Compound	System	Theory	Remark	Result
a-Al2O3 on monolayer MoS2	O dangling bond (backed by two Al) (charge +1; 0.1 Å into the amorphous Al2O3 from the interface; nearest its centre are O at 0.0 Å, S at 1.5 Å and Al at 1.9 Å) in a stack	PBEsol on HSE06+D3(BJ) geometries	atoms' shifts narrowly missed their lab check; one small model of the interface; includes a wider rearrangement of the stack; atoms move off their sites; the defect has rebonded away from its first site	defect-induced initial-state ΔEB(O 1s) for one atom at a distance of 0.0 Å from the defect center 1.76 eV; defect-induced initial-state ΔEB(S 2p) for one atom at a distance of 1.5 Å from the defect center 2.42 eV; defect-induced initial-state ΔEB(Al 2p) for one atom at a distance of 1.9 Å from the defect center 0.74 eV; defect-induced initial-state ΔEB(O 1s) for one atom at a distance of 2.6 Å from the defect center 0.52 eV; defect-induced initial-state ΔEB(O 1s) for one atom at a distance of 2.7 Å from the defect center 0.55 eV; defect-induced initial-state ΔEB(O 1s) for one atom at a distance of 2.8 Å from the defect center 0.31 eV
GeO2 layer on the (001) surface of germanium	Ge dangling bond (backed by three O) (charge 0; spin moment 1 μB; 3.6 Å into the amorphous GeO2 from the interface; nearest its centre are Ge at 0.0 Å, O at 1.7 Å and O at 1.8 Å) in a stack	PBEsol on HSE06 geometries	atoms' shifts narrowly missed their lab check; one small model of the interface	defect-induced initial-state ΔEB(O 1s) for one atom at a distance of 3.4 Å from the defect center 0.01 eV; defect-induced initial-state ΔEB(O 1s) for one atom at a distance of 3.5 Å from the defect center 0.00 eV; defect-induced initial-state ΔEB(O 1s) for one atom at a distance of 3.6 Å from the defect center 0.01 eV; defect-induced initial-state ΔEB(O 1s) for one atom at a distance of 3.7 Å from the defect center 0.02 eV; defect-induced initial-state ΔEB(O 1s) for one atom at a distance of 3.8 Å from the defect center -0.01 eV; average initial-state O 1s BE shift due to the defect for 3 atoms 3.9 Å from its center 0.01 eV
a-Al2O3/a-InGa3Zn2O8 stack	Sn on Ga's site with added H (charge 0; 1.1 Å into the amorphous InGa3Zn2O8 from the interface; nearest its centre are O at 1.1 Å, H at 1.9 Å and Sn at 1.9 Å) in a stack	PBEsol on HSE06 geometries	atoms' shifts narrowly missed their lab check; one small model of the interface	initial-state O 1s BE shift due to the defect for the atom with the higher of 2 distinct values 2.7 Å from its center 0.04 eV; defect-induced initial-state ΔEB(Al 2p) for one atom at a distance of 3.0 Å from the defect center -0.03 eV; average initial-state O 1s BE shift due to the defect for 2 atoms 3.2 Å from its center -0.10 eV; defect-induced initial-state ΔEB(Al 2p) for one atom at a distance of 3.2 Å from the defect center -0.07 eV; defect-induced O 1s core-level binding energy shift (initial-state approximation, single atom at 3.4 Å from the defect centre, lower-valued of 2 groups there) -0.15 eV; initial-state O 1s BE shift due to the defect for the atom with the higher of 2 distinct values 3.4 Å from its center 0.01 eV
a-Al2O3/a-InGaZnO4 stack	O vacancy with added H (charge +3; 3.4 Å into the amorphous Al2O3 from the interface; nearest its centre are H at 0.0 Å, O at 1.0 Å and O at 1.5 Å) in a stack	PBEsol on HSE06 geometries	atoms' shifts narrowly missed their lab check; one small model of the interface; includes a wider rearrangement of the stack; atoms move off their sites; the passivant doesn't stay bonded at the defect	defect-induced initial-state ΔEB(O 1s) for one atom at a distance of 3.2 Å from the defect center 0.53 eV; defect-induced initial-state ΔEB(Al 2p) for one atom at a distance of 3.2 Å from the defect center 0.82 eV; defect-induced initial-state ΔEB(O 1s) for one atom at a distance of 3.3 Å from the defect center -0.18 eV; defect-induced initial-state ΔEB(O 1s) for one atom at a distance of 3.4 Å from the defect center 0.86 eV